Simulation summary

formula & space group & functional & Debye temperature Θ$_D$ from the average sound velocity [K] \\
\hline
Sc$_6$AlN$_7$ & C2/m & DFT (PBE) & 884.0 \\